Relaxed structures from a DFT study of interstitial Zn near the interface of amorphous HfO2 on amorphous In3GaZn2O8

They can include metastable forms and reference structures, such as a clean host or a free molecule. Learned potentials proposed many of the starting structures, and made any amorphous part.

A periodic cell (Ga10Hf40In30O160Zn21, charge +1, net moment 1 μB), relaxed in r2SCAN:
261
Lattice="11 0 0 0 11 0 0 0 26.6804" pbc="T T T"
O 4.353 5.74 0.326
In 1.709 9.248 0.253
O 5.033 0.047 0.495
Ga 0.831 4.094 0.713
O 3.455 8.255 0.716
In 9.633 1.843 0.928
O 10.461 5.42 0.85
Zn 4.997 1.915 1.058
O 0.317 7.791 1.137
O 7.004 5.367 1.379
O 7.433 9.647 1.433
Zn 6.905 7.449 1.508
In 9.624 9.405 1.762
O 0.561 2.639 1.899
O 1.93 5.077 1.927
In 4.815 9.526 1.907
O 0.692 10.224 1.857
In 1.849 0.971 1.977
Zn 7.197 0.486 2.06
In 3.66 6.532 2.104
O 8.77 7.41 2.144
In 8.86 5.196 2.293
O 9.209 0.418 2.442
O 3.529 2.19 2.396
O 6.395 2.328 2.442
Zn 5.904 4.173 2.39
Ga 0.714 6.445 2.397
O 9.107 3.163 2.748
O 5.375 7.67 2.846
O 3.107 10.433 2.919
Zn 2.998 3.832 3.269
O 2.084 7.349 3.276
O 4.582 5.041 3.445
O 5.761 10.782 3.399
O 10.534 5.769 3.647
In 1.52 9.269 3.682
Zn 4.208 0.904 3.799
Zn 7.668 2.407 3.929
O 10.295 9.143 3.895
In 10.977 3.403 3.966
O 0.703 1.271 4.232
O 7.838 5.601 4.222
In 9.176 7.379 4.336
In 9.92 0.175 4.461
In 5.728 6.535 4.7
O 1.843 3.955 4.782
O 7.944 0.652 4.917
In 6.519 9.999 5.149
O 7.305 8.094 5.189
O 3.513 1.361 5.487
O 9.734 3.529 5.627
O 6.999 3.064 5.668
O 3.8 6.905 5.672
O 1.866 9.351 5.74
Ga 8.051 4.619 5.824
In 1.541 1.078 6.195
In 2.588 5.255 6.199
O 4.734 9.72 6.283
O 6.314 5.481 6.397
O 9.913 7.886 6.412
O 10.585 0.04 6.492
Ga 3.35 8.477 6.511
Ga 4.248 0.413 6.9
In 7.598 1.368 6.901
Zn 5.463 3.58 6.891
Zn 0.325 9.228 6.901
Zn 8.075 8.352 7.044
O 7.431 10.23 7.187
O 8.857 5.276 7.402
O 0.84 5.536 7.385
O 5.577 1.528 7.458
O 3.764 4.236 7.519
Ga 10.222 6.473 7.524
In 10.478 3.681 7.649
O 2.728 0.258 7.89
O 0.858 2.156 7.915
O 8.992 2.19 8.13
Zn 6.496 6.044 8.216
O 2.844 8.082 8.242
In 10.291 0.487 8.586
O 7.376 7.71 8.706
O 6.341 4.054 8.787
O 0.473 9.698 8.8
Zn 1.582 6.782 9.096
In 6.939 9.796 9.242
O 10.512 6.957 9.262
Zn 2.125 1.906 9.371
Zn 5.376 1.305 9.473
In 2.632 9.769 9.541
In 4.322 4.466 9.569
O 10.013 4.173 9.745
O 9.043 10.007 9.739
O 4.89 10.375 9.679
O 7.234 1.066 9.783
In 7.971 3.299 9.791
O 3.966 2.453 9.894
O 5.283 6.382 9.867
Ga 10.488 8.761 10.224
O 2.663 5.652 10.262
O 10.445 1.189 10.514
O 2.305 0.432 10.743
Ga 9.79 5.858 10.717
O 1.34 8.082 10.693
In 7.027 7.075 10.968
O 7.999 5.24 11.138
O 1.651 2.953 11.183
In 3.823 7.163 11.203
In 8.583 0.54 11.311
O 9.185 7.629 11.267
O 6.616 9.086 11.268
In 10.605 3.02 11.595
O 3.514 9.122 11.683
Ga 5.107 10.117 11.66
O 8.483 2.671 11.772
Zn 0.772 0.367 11.872
In 3.546 1.92 11.951
O 4.057 4.07 12.098
In 2.028 4.775 12.122
O 10.857 5.209 12.136
O 10.788 9.683 12.064
O 5.408 0.894 12.273
O 5.451 6.733 12.577
In 1.371 8.366 12.78
Zn 8.051 4.221 12.898
In 9.143 8.757 13.078
O 8.096 10.678 13.089
O 10.795 1.494 13.15
O 2.61 6.59 13.169
Ga 5.005 5.074 13.277
O 2.577 0.966 13.562
O 5.211 9.846 13.709
O 6.409 4.055 13.809
O 10.734 7.482 13.834
O 1.212 3.912 13.951
Zn 5.904 8.04 14.002
O 7.751 7.667 14.06
Hf 6.36 0.426 14.244
Zn 3.376 10.358 14.349
O 9.201 4.581 14.405
Hf 10.973 5.579 14.37
Zn 9.763 0.683 14.671
Hf 1.162 2.011 14.7
O 2.239 8.756 14.69
O 4.319 5.281 15.005
O 5.193 1.926 15.109
O 8.07 0.452 15.421
Hf 3.152 6.983 15.352
O 0.475 10.929 15.374
Zn 8.295 6.701 15.573
O 10.417 2.406 15.666
O 4.913 7.963 15.678
Hf 5.816 3.89 15.785
O 1.492 5.911 15.818
O 2.457 2.365 16.219
O 10.009 5.945 16.248
O 5.848 10.753 16.184
O 3.11 10.71 16.293
O 7.478 2.808 16.402
Hf 9.255 3.856 16.429
O 6.95 5.448 16.384
Hf 1.359 9.724 16.662
Hf 4.339 1.188 16.853
O 7.657 7.942 17.043
Hf 5.829 8.931 17.204
Hf 7.8 0.923 17.34
O 2.525 7.814 17.29
O 4.641 3.411 17.355
O 10.813 8.28 17.364
O 0.153 4.105 17.582
Hf 0.656 6.406 17.645
O 9.498 10.681 17.658
Hf 2.038 3.309 17.904
O 8.639 4.647 18.218
O 5.947 1.27 18.314
O 9.255 2.078 18.25
Hf 9.056 8.805 18.327
Hf 7.084 6.017 18.351
O 5.321 7.382 18.427
O 4.504 9.9 18.526
O 7.242 10.026 18.523
O 1.303 10.655 18.47
O 3.368 1.866 18.67
O 2.201 5.181 18.703
O 0.905 2.128 19.115
Hf 10.501 0.557 19.224
Hf 3.601 8.14 19.335
Hf 5.245 2.99 19.431
Hf 10.068 3.671 19.425
O 5.996 4.808 19.357
O 10.693 5.863 19.497
O 8.36 7.185 19.487
O 1.49 7.711 19.725
O 10.025 9.475 19.994
Hf 5.926 10.703 20.038
Hf 2.521 0.65 20.076
O 6.841 2.418 20.49
Hf 1.545 5.767 20.616
O 3.637 6.583 20.639
O 4.534 1.035 20.72
O 9.839 1.932 20.704
O 8.744 4.492 20.745
O 2.743 9.685 20.718
O 5.127 9.046 20.918
O 0.657 0.169 20.998
O 0.512 3.981 21.024
O 4.29 3.679 21.122
Hf 9.314 6.343 21.129
Hf 0.718 9.062 21.172
O 7.369 10.674 21.383
O 2.318 1.91 21.699
O 0.124 6.971 21.874
Hf 7.501 3.458 21.975
Hf 0.343 2.126 22.057
O 8.044 7.604 22.086
Hf 4.426 5.483 22.179
O 6.436 5.186 22.372
O 2.29 5.61 22.509
Hf 4.16 2.144 22.636
Hf 3.934 9.127 22.569
Hf 8.214 9.518 22.654
O 1.982 8.562 22.807
O 10.227 9.39 22.788
O 4.205 0.026 23.101
O 8.877 5.367 23.097
O 6.2 2.344 23.246
O 8.903 2.587 23.273
O 4.805 7.348 23.262
O 4.061 4.056 23.608
O 0.623 0.647 23.714
O 0.454 3.223 23.793
Hf 7.28 6.574 23.79
Hf 1.404 6.854 23.771
O 7.258 8.631 24.253
O 8.619 10.894 24.269
O 3.222 1.837 24.541
Hf 9.745 4.158 24.502
Hf 7.518 1.694 24.677
Hf 10.521 10.241 24.67
O 10.971 5.884 24.832
O 3.765 9.186 24.849
O 6.142 0.165 24.913
O 5.785 5.794 24.99
O 2.823 6.287 25.042
Hf 4.129 0.113 25.24
O 0.601 8.473 25.22
Hf 1.192 1.875 25.258
O 8.066 3.501 25.487
O 8.433 6.321 25.512
Hf 3.862 4.316 25.575
Hf 4.508 7.369 25.571
Hf 7.296 9.848 26.041
O 10.824 0.567 26.18
O 10.62 3.129 26.178
Hf 10.131 7.08 26.23
O 9.299 9.084 26.219
O 5.31 3.152 26.314
O 2.178 3.5 26.269
Zn 6.77 4.677 26.284
O 2.368 0.301 26.47
O 6.035 8.279 26.587
O 7.913 0.954 26.651

A periodic cell (Ga10Hf40In30O160Zn21, charge +2), relaxed in HSE06:
261
Lattice="11 0 0 0 11 0 0 0 26.6804" pbc="T T T"
O 4.349 5.803 0.334
In 1.698 9.247 0.26
O 5.013 0.071 0.529
Ga 0.825 4.088 0.724
O 3.451 8.294 0.731
In 9.655 1.831 0.937
O 10.47 5.434 0.874
Zn 4.981 1.922 1.089
O 0.306 7.807 1.147
O 7.039 5.388 1.382
O 7.449 9.662 1.433
Zn 6.904 7.465 1.519
In 9.62 9.418 1.771
In 1.874 0.963 1.913
O 0.581 2.623 1.912
O 1.929 5.087 1.922
In 4.804 9.542 1.916
O 0.687 10.235 1.867
Zn 7.191 0.5 2.041
In 3.656 6.563 2.105
O 8.765 7.435 2.181
Zn 5.888 4.181 2.307
In 8.87 5.212 2.315
O 3.511 2.185 2.424
Ga 0.707 6.446 2.388
O 9.211 0.429 2.46
O 6.404 2.338 2.461
O 9.133 3.184 2.765
O 5.366 7.689 2.864
O 3.085 10.436 2.917
Zn 2.997 3.858 3.247
O 2.076 7.365 3.252
O 4.596 5.058 3.409
O 5.744 10.78 3.421
O 10.531 5.804 3.653
In 1.508 9.27 3.665
Zn 4.169 0.889 3.818
Zn 7.677 2.413 3.934
O 10.29 9.164 3.908
In 10.986 3.398 3.98
O 7.854 5.62 4.239
O 0.655 1.302 4.299
In 9.175 7.396 4.335
In 9.91 0.181 4.473
In 5.725 6.524 4.688
O 1.843 4.003 4.759
O 7.941 0.641 4.93
O 7.3 8.109 5.174
In 6.505 9.998 5.15
O 3.471 1.331 5.509
O 9.749 3.549 5.628
O 7.023 3.063 5.683
O 3.789 6.889 5.672
O 1.845 9.316 5.715
Ga 8.058 4.622 5.824
In 1.518 1.053 6.221
In 2.582 5.247 6.208
O 4.714 9.715 6.259
O 6.313 5.487 6.38
O 9.899 7.859 6.412
O 10.571 0.018 6.503
Ga 3.335 8.469 6.494
Ga 4.228 0.393 6.913
In 7.583 1.355 6.905
Zn 5.477 3.577 6.902
Zn 0.318 9.215 6.899
Zn 8.061 8.344 7.033
O 7.404 10.223 7.177
O 5.567 1.51 7.433
O 8.858 5.266 7.396
O 0.832 5.515 7.365
O 3.778 4.258 7.512
Ga 10.224 6.45 7.523
In 10.463 3.661 7.647
O 2.705 0.223 7.887
O 0.849 2.15 7.909
O 8.993 2.16 8.108
Zn 6.477 6.032 8.211
O 2.81 8.09 8.218
In 10.277 0.468 8.593
O 7.353 7.706 8.685
O 6.344 4.037 8.786
O 0.448 9.685 8.797
Zn 1.58 6.789 9.122
In 6.936 9.781 9.236
O 10.514 6.936 9.253
Zn 2.105 1.898 9.386
Zn 5.376 1.302 9.468
In 2.622 9.752 9.547
In 4.316 4.455 9.565
O 4.911 10.378 9.643
O 9.996 4.153 9.723
O 9.025 10.007 9.731
O 7.24 1.084 9.773
In 7.975 3.288 9.781
O 3.961 2.453 9.883
O 5.282 6.351 9.87
Ga 10.474 8.756 10.227
O 2.672 5.65 10.262
O 10.431 1.176 10.509
O 2.297 0.415 10.736
Ga 9.783 5.842 10.706
O 1.312 8.089 10.691
In 7.02 7.056 10.955
O 7.998 5.238 11.121
O 1.641 2.945 11.167
In 3.841 7.127 11.229
O 9.175 7.619 11.246
O 6.598 9.054 11.236
In 8.57 0.546 11.303
In 10.605 3.003 11.59
O 3.532 9.092 11.597
Ga 5.106 10.102 11.638
O 8.492 2.674 11.751
Zn 0.763 0.355 11.877
In 3.543 1.91 11.937
O 4.043 4.055 12.098
In 2.023 4.756 12.111
O 10.853 5.181 12.107
O 10.776 9.666 12.066
O 5.389 0.876 12.244
O 5.463 6.705 12.575
In 1.341 8.325 12.772
Zn 8.038 4.205 12.894
O 10.797 1.495 13.149
O 2.617 6.578 13.129
In 9.13 8.746 13.055
O 8.069 10.661 13.052
Ga 4.989 5.055 13.283
O 2.579 0.969 13.542
O 5.197 9.84 13.685
O 6.395 4.038 13.801
O 10.713 7.45 13.8
O 1.213 3.906 13.928
Zn 5.9 8.034 13.994
O 7.755 7.699 14.075
Hf 6.359 0.409 14.234
Zn 3.364 10.355 14.347
O 9.195 4.566 14.397
Hf 10.963 5.553 14.354
O 2.233 8.744 14.649
Zn 9.782 0.698 14.705
Hf 1.175 2.004 14.694
O 4.322 5.282 15.006
O 5.203 1.911 15.105
Hf 3.143 6.987 15.35
O 8.069 0.45 15.401
O 0.496 10.937 15.383
Zn 8.292 6.707 15.577
O 10.436 2.422 15.66
O 4.907 7.961 15.672
Hf 5.824 3.882 15.783
O 1.484 5.902 15.789
O 2.463 2.361 16.218
O 10.011 5.932 16.23
O 5.858 10.747 16.18
O 3.117 10.701 16.291
O 7.483 2.798 16.4
Hf 9.253 3.853 16.432
O 6.964 5.433 16.386
Hf 1.369 9.72 16.677
Hf 4.344 1.19 16.851
O 7.654 7.928 17.061
Hf 5.825 8.922 17.201
Hf 7.797 0.914 17.328
O 4.661 3.383 17.348
O 2.492 7.809 17.25
O 10.804 8.273 17.371
O 0.15 4.106 17.585
Hf 0.651 6.396 17.618
O 9.486 10.678 17.666
Hf 2.031 3.304 17.899
O 9.26 2.076 18.242
O 8.651 4.652 18.219
O 5.952 1.258 18.322
Hf 9.054 8.803 18.338
Hf 7.09 6.011 18.352
O 5.323 7.379 18.429
O 4.509 9.889 18.526
O 7.235 10.018 18.519
O 1.3 10.659 18.474
O 3.372 1.875 18.673
O 2.195 5.177 18.689
O 0.909 2.129 19.119
Hf 10.5 0.561 19.222
O 6.001 4.793 19.34
Hf 5.252 2.981 19.437
Hf 10.07 3.673 19.425
Hf 3.64 8.14 19.388
O 10.707 5.876 19.498
O 8.362 7.182 19.498
O 1.531 7.722 19.748
O 10.035 9.48 19.995
Hf 5.914 10.693 20.027
Hf 2.517 0.664 20.08
O 6.839 2.415 20.506
Hf 1.555 5.774 20.606
O 3.65 6.549 20.643
O 4.531 1.027 20.722
O 9.846 1.939 20.699
O 8.747 4.494 20.748
O 2.739 9.708 20.742
O 5.094 9.022 20.906
O 0.656 0.184 20.997
O 0.513 3.986 21.021
Hf 9.328 6.341 21.123
O 4.323 3.673 21.151
Hf 0.726 9.071 21.173
O 7.34 10.634 21.386
O 2.326 1.915 21.71
O 0.137 6.977 21.873
Hf 0.348 2.139 22.049
Hf 7.498 3.466 21.978
O 8.066 7.601 22.101
Hf 4.425 5.478 22.206
O 6.44 5.197 22.388
O 2.292 5.608 22.511
Hf 4.17 2.143 22.646
Hf 3.926 9.142 22.583
Hf 8.219 9.513 22.659
O 1.984 8.568 22.817
O 10.233 9.397 22.797
O 4.232 0.033 23.121
O 8.885 5.364 23.098
O 6.212 2.346 23.268
O 8.902 2.596 23.278
O 4.791 7.364 23.268
O 4.068 4.05 23.639
O 0.624 0.655 23.716
O 0.443 3.222 23.801
Hf 7.296 6.573 23.788
Hf 1.409 6.854 23.76
O 7.271 8.629 24.261
O 8.625 10.886 24.277
Hf 9.74 4.168 24.51
O 3.224 1.825 24.56
Hf 7.541 1.693 24.674
Hf 10.534 10.247 24.667
O 10.984 5.89 24.84
O 3.76 9.201 24.853
O 6.153 0.178 24.956
O 5.791 5.824 24.998
O 2.834 6.301 25.043
Hf 1.192 1.892 25.247
O 0.609 8.482 25.234
Hf 4.138 0.116 25.254
O 8.059 3.501 25.483
O 8.456 6.31 25.511
Hf 3.845 4.363 25.595
Hf 4.516 7.396 25.571
Hf 7.321 9.849 26.04
O 10.836 0.579 26.178
O 10.613 3.138 26.199
Hf 10.143 7.085 26.232
O 9.316 9.086 26.234
O 2.171 3.511 26.272
Zn 6.788 4.705 26.276
O 5.275 3.251 26.437
O 2.367 0.292 26.488
O 6.033 8.311 26.603
O 7.941 0.963 26.66

A periodic cell (Ga10Hf40In30O160Zn21, charge +1, net moment 1 μB), relaxed in HSE06:
261
Lattice="11 0 0 0 11 0 0 0 26.6804" pbc="T T T"
O 4.345 5.784 0.321
In 1.7 9.242 0.261
O 5.011 0.066 0.514
Ga 0.822 4.087 0.719
O 3.457 8.284 0.711
O 10.461 5.423 0.85
In 9.648 1.831 0.936
Zn 4.995 1.926 1.085
O 0.314 7.792 1.133
O 7.03 5.375 1.379
O 7.448 9.659 1.421
Zn 6.904 7.461 1.514
In 9.624 9.411 1.768
In 1.866 0.96 1.932
O 0.576 2.618 1.894
O 1.928 5.086 1.912
In 4.801 9.542 1.913
O 0.691 10.224 1.857
Zn 7.197 0.484 2.068
In 3.664 6.552 2.099
O 8.77 7.428 2.157
In 8.873 5.208 2.304
O 3.516 2.185 2.412
Zn 5.919 4.185 2.377
Ga 0.716 6.447 2.39
O 9.213 0.42 2.45
O 6.409 2.336 2.454
O 9.133 3.178 2.751
O 5.367 7.687 2.845
O 3.089 10.434 2.915
O 2.088 7.368 3.243
Zn 2.997 3.851 3.252
O 4.589 5.059 3.421
O 5.748 10.777 3.411
O 10.533 5.796 3.64
In 1.515 9.269 3.681
Zn 4.18 0.894 3.812
Zn 7.689 2.411 3.934
O 10.297 9.152 3.898
In 10.982 3.395 3.979
O 7.847 5.611 4.225
O 0.665 1.296 4.28
In 9.174 7.39 4.335
In 9.916 0.17 4.472
In 5.72 6.538 4.698
O 1.84 3.997 4.76
O 7.945 0.641 4.924
O 7.298 8.101 5.179
In 6.51 9.997 5.153
O 3.48 1.337 5.502
O 9.746 3.557 5.631
O 7.02 3.065 5.677
O 3.791 6.894 5.679
O 1.858 9.321 5.732
Ga 8.059 4.627 5.822
In 1.522 1.066 6.217
In 2.578 5.25 6.206
O 4.723 9.717 6.277
O 6.316 5.484 6.383
O 9.905 7.868 6.419
O 10.581 0.026 6.506
Ga 3.345 8.47 6.512
Ga 4.236 0.403 6.906
In 7.588 1.361 6.897
Zn 5.476 3.585 6.894
Zn 0.32 9.219 6.904
Zn 8.067 8.352 7.037
O 7.416 10.231 7.191
O 5.571 1.52 7.443
O 8.854 5.272 7.405
O 0.836 5.523 7.386
O 3.773 4.252 7.512
Ga 10.224 6.457 7.528
In 10.465 3.666 7.65
O 2.72 0.246 7.898
O 0.85 2.154 7.918
O 8.989 2.167 8.119
Zn 6.501 6.033 8.21
O 2.833 8.092 8.244
In 10.279 0.473 8.593
O 7.36 7.712 8.7
O 6.345 4.046 8.794
O 0.459 9.692 8.809
Zn 1.584 6.786 9.115
In 6.942 9.792 9.242
O 10.512 6.942 9.264
Zn 2.121 1.898 9.38
Zn 5.375 1.308 9.462
In 2.628 9.763 9.548
In 4.318 4.465 9.553
O 9.998 4.158 9.736
O 9.033 10.01 9.748
O 4.91 10.382 9.667
O 7.236 1.085 9.793
In 7.975 3.288 9.784
O 3.967 2.464 9.899
O 5.283 6.361 9.873
Ga 10.482 8.756 10.229
O 2.675 5.651 10.272
O 10.434 1.179 10.514
O 2.307 0.422 10.747
Ga 9.786 5.847 10.713
O 1.32 8.083 10.701
In 7.023 7.065 10.947
O 8 5.246 11.133
O 1.644 2.948 11.179
In 3.84 7.141 11.218
In 8.574 0.548 11.308
O 9.179 7.624 11.258
O 6.603 9.062 11.252
In 10.607 3.009 11.584
O 3.53 9.1 11.63
Ga 5.108 10.109 11.644
O 8.495 2.678 11.761
Zn 0.762 0.359 11.871
In 3.546 1.916 11.945
O 4.039 4.054 12.123
In 2.027 4.762 12.117
O 10.857 5.189 12.121
O 10.786 9.67 12.077
O 5.393 0.881 12.268
O 5.458 6.712 12.579
In 1.348 8.331 12.777
Zn 8.041 4.214 12.895
In 9.134 8.751 13.059
O 8.081 10.67 13.066
O 10.803 1.5 13.152
O 2.615 6.581 13.152
Ga 4.991 5.063 13.288
O 2.586 0.975 13.555
O 5.203 9.843 13.699
O 6.4 4.05 13.809
O 10.719 7.459 13.813
O 1.217 3.912 13.941
Zn 5.903 8.036 13.991
O 7.758 7.71 14.087
Hf 6.362 0.413 14.234
Zn 3.367 10.357 14.347
O 9.196 4.578 14.404
Hf 10.968 5.561 14.358
Zn 9.78 0.699 14.696
Hf 1.174 2.01 14.692
O 2.232 8.75 14.665
O 4.325 5.284 15.016
O 5.208 1.916 15.111
Hf 3.146 6.986 15.349
O 8.071 0.459 15.407
O 0.492 10.939 15.387
Zn 8.296 6.706 15.577
O 10.433 2.423 15.661
O 4.908 7.962 15.673
Hf 5.825 3.885 15.786
O 1.487 5.906 15.799
O 2.462 2.362 16.22
O 10.015 5.937 16.238
O 5.861 10.751 16.186
O 3.119 10.705 16.294
O 7.484 2.804 16.406
Hf 9.257 3.856 16.431
O 6.964 5.437 16.388
Hf 1.371 9.722 16.671
Hf 4.346 1.192 16.852
O 7.654 7.929 17.062
Hf 5.826 8.924 17.2
Hf 7.797 0.917 17.33
O 4.657 3.386 17.35
O 2.5 7.812 17.261
O 10.807 8.277 17.371
O 0.152 4.106 17.586
Hf 0.653 6.4 17.625
O 9.485 10.68 17.666
Hf 2.033 3.304 17.9
O 9.261 2.075 18.244
O 8.651 4.653 18.218
O 5.951 1.26 18.323
Hf 9.054 8.804 18.337
Hf 7.092 6.014 18.351
O 5.325 7.381 18.429
O 4.509 9.889 18.524
O 7.236 10.018 18.519
O 1.3 10.659 18.472
O 3.372 1.874 18.672
O 2.196 5.178 18.69
O 0.91 2.127 19.116
Hf 10.502 0.561 19.221
O 5.999 4.796 19.335
Hf 5.252 2.983 19.438
Hf 10.07 3.672 19.425
Hf 3.632 8.139 19.377
O 10.705 5.873 19.497
O 8.365 7.183 19.496
O 1.523 7.719 19.742
O 10.034 9.481 19.993
Hf 5.913 10.691 20.027
Hf 2.517 0.661 20.077
O 6.84 2.423 20.504
Hf 1.553 5.772 20.607
O 3.646 6.553 20.637
O 4.531 1.028 20.718
O 9.848 1.936 20.698
O 8.744 4.492 20.741
O 2.739 9.704 20.733
O 5.096 9.024 20.904
O 0.657 0.18 20.994
O 0.512 3.985 21.018
O 4.314 3.675 21.141
Hf 9.325 6.337 21.126
Hf 0.724 9.069 21.172
O 7.343 10.636 21.38
O 2.324 1.914 21.702
O 0.135 6.976 21.869
Hf 7.499 3.469 21.982
Hf 0.348 2.134 22.052
O 8.066 7.598 22.096
Hf 4.422 5.481 22.201
O 6.436 5.197 22.38
O 2.289 5.611 22.506
Hf 4.168 2.143 22.643
Hf 3.927 9.139 22.582
Hf 8.22 9.512 22.654
O 1.983 8.567 22.81
O 10.233 9.394 22.79
O 4.225 0.034 23.111
O 8.878 5.356 23.088
O 6.208 2.347 23.257
O 8.9 2.593 23.276
O 4.793 7.359 23.259
O 4.062 4.05 23.625
O 0.618 0.655 23.71
O 0.442 3.222 23.794
Hf 7.292 6.572 23.789
Hf 1.406 6.856 23.762
O 7.27 8.629 24.249
O 8.623 10.886 24.265
O 3.219 1.826 24.546
Hf 9.738 4.166 24.511
Hf 7.533 1.691 24.674
Hf 10.529 10.243 24.667
O 10.979 5.889 24.829
O 3.77 9.198 24.84
O 6.149 0.174 24.939
O 5.788 5.816 24.991
O 2.832 6.299 25.031
Hf 4.133 0.117 25.25
Hf 1.188 1.884 25.249
O 0.609 8.478 25.225
O 8.051 3.506 25.472
O 8.454 6.309 25.497
Hf 3.844 4.349 25.586
Hf 4.514 7.39 25.571
Hf 7.317 9.85 26.037
O 10.83 0.572 26.17
O 10.608 3.128 26.185
Hf 10.14 7.082 26.229
O 9.313 9.082 26.219
O 2.163 3.511 26.259
Zn 6.766 4.686 26.283
O 5.275 3.209 26.377
O 2.362 0.291 26.473
O 7.937 0.961 26.644
O 6.042 8.297 26.582
